DFT results

## gallium nitride, vacancy on the Ga sublattice next to a vacancy on the N sublattice (V_Ga–V_N), net spin 1 μB at charge -1 and 0 μB at charge -2
DD-r²SCAN results
remark: from an extrapolated curve; such barriers missed their lab check, and real ones can be far lower
classical barrier for hole capture at charge state -2 (configuration-coordinate diagram): 1.24 eV

## CH3O/MoSi2(10-11) (hexagonal phase, Si termination)
optB88-vdW//rev-vdW-DF2 results
remark: the same calculation in rev-vdW-DF2 missed its lab check
E_f [CH4(g)/H2O(g)/H2(g) reference]: -0.30 eV

## amorphous gallium zinc oxide (2:1 Ga:Zn) with one O replaced by F, at an O site originally bonded to Ga at 1.85 Å, Ga at 1.92 Å, Zn at 2.20 Å, Zn at 2.24 Å, Fermi level at the conduction band minimum, against ½F2 and ½O2
HISS results
remark: a learned potential made the glass; not checked against measurements; one site in one model; may include the glass's own relaxation
E_form, charge state +1: 0.19 eV

## clean Cu(111) single-crystal surface, ordered monolayer of the phosphonic acid C8H19O3P (R-PO(OH)2 → RPO3* + H2, R = octyl), 4.55 molecules per nm², 1 per cell
optB88-vdW on rev-vdW-DF2 geometries results
remark: not checked against measurements; noisy by about 0.05 eV
surface work function prior to functionalisation: 5.08 eV

## isolated neutral Ge–Mo diatomic system, lowest electronic state found, positive if the Mo end is positive
scalar-relativistic r²SCAN results
μ at 0.3 Å separation: -1.80 D
μ at 0.35 Å separation: -1.25 D
μ at 0.4 Å separation: 1.58 D
μ at 0.45 Å separation: -0.45 D
μ at 0.5 Å separation: 5.13 D
μ at 0.6 Å separation: 3.79 D

## amorphous MoO3 with 4.1 OH per nm² (a model of molybdenum's native oxide), reaction MoF6 → MoF5* + F* (with one of the surface's OH pulled off it and onto the Mo, so that the unit has no bond to the surface), 1.46 nm² cell
r²SCAN+rVV10 results
remark: not checked against measurements; a product has no bond to the surface, and might desorb; one patch of a glass that a learned potential made
E(adsorbed products) − E(separated reactants): -0.68 eV

## the reaction SiHF2* → SiHF* + F* on Si-terminated tetragonal WSi2(112)
rev-vdW-DF2 results
remark: this method missed its lab check; the surface itself rearranges; no saddle, as the path falls straight to the products
proposed-path barrier height above the adsorbed initial state: 0.26 eV

## amorphous SiO2 with 4.1 OH per nm², N atom (in C7H18NSi, which has no bond to the surface; bonded to H, 2 C and Si; donating an H bond to O) of reacted trimethyl(pyrrolidino)silane (turned into C7H18NSi (with H from the slab, with no bond to the surface)), coverage 0.69 per nm²
r²SCAN ΔSCF on r²SCAN+rVV10 geometries results
remark: its lab check passed, but had no case like this; one small patch, and a learned potential made the glass; the surface is metastable, as it has a lower form; other products may be lower
BE(N 1s) relative to E_vac of the surface prior to adsorption (single-line experimental calibration): 405.75 eV

## aqueous cleavage of the Si-N bond of SiH(NH2)2-NHSiH3 (a cluster model of hydrogen-rich nitride or polysilazane) by F⁻, 3 further explicit waters, etchant at 1 mol/L, associative path
r²SCAN-D4/SMD//B3LYP-D4 results
remark: this method missed its lab check; the change with temperature is unreliable; ωB97M-V's Si-N barriers are far below those from measured etch rates
log10 k (Eyring, per bond, k in s⁻¹, 80 °C, 1 M etchant): 2.2

## amorphous SiCN:H dielectric whose H atomic fraction is 39% (represented by Si36N22C28H54), reaction Si-N + H2 → Si-H + H-N of one molecule with one Si-N bond, at the bond with the lowest transition state found
r²SCAN on r²SCAN+rVV10 geometries results
remark: barely checked against measurements; the glass is a bond-switching model; probably about 0.2 eV too low, to judge by coupled cluster on molecules; the attacked bond doesn't fully break
activation energy relative to the molecule's lowest-energy state next to the bond: 1.69 eV

## AuAl2 in Fm-3m, interstitial Cl, another low site, Cl next to 2 Al and 2 Au, host Al displaced off the lattice sites, 1.67 Å from the nearest ideal Al site
r²SCAN results
remark: rough, from a coarse k-mesh
relaxation volume ΔV_rel: 25.1 Å^3

## amorphous InGaO_x (In/Ga = 1/2), H atom (neighbours In at 1.85 Å (which has 4 O), Ga at 1.87 Å (5 O); nearest O at 2.51 and 2.56 Å) at an O vacancy holding one H (charge +1; as H on metal; the missing O was bonded to 2 In and 2 Ga; nearest metals Ga at 1.8 Å, Ga at 2.2 Å, In at 2.3 Å, In at 2.7 Å and Ga at 3.5 Å)
HSE06 on r²SCAN geometries results
remark: such values missed their lab check, which had only other elements; a learned potential made the glass; includes a lasting rearrangement of the glass
electric quadrupole coupling constant C_Q of the ²H nucleus: 0.057 MHz
EFG tensor asymmetry: 0.32